Holes in TiHfO₄ in I4̄m2, tetragonal was studied in HSE06 + SOC, where its absolute Seebeck coefficient S(T = 600 K) at doping level N = 1e+18 cm⁻³ equals 772 μV/K, its absolute Seebeck coefficient S(T = 600 K) at doping level N = 1e+19 cm⁻³ equals 573 μV/K, its absolute Seebeck coefficient S(T = 600 K) at doping level N = 1e+20 cm⁻³ equals 376 μV/K and its absolute Seebeck coefficient S(T = 600 K) at doping level N = 1e+21 cm⁻³ equals 191 μV/K.
Holes in Nd₂O₂Te in I4/mmm, tetragonal was studied in r2SCAN + SOC, where its absolute Seebeck coefficient S(T = 600 K) at doping level N = 1e+18 cm⁻³ equals 722 μV/K, its absolute Seebeck coefficient S(T = 600 K) at doping level N = 1e+19 cm⁻³ equals 523 μV/K, its absolute Seebeck coefficient S(T = 600 K) at doping level N = 1e+20 cm⁻³ equals 328 μV/K and its absolute Seebeck coefficient S(T = 600 K) at doping level N = 1e+21 cm⁻³ equals 141 μV/K.